With HSE06, we obtain for orthorhombic Ba2HfO4 (Pnma) a theoretical band gap Eg of 4.6 eV.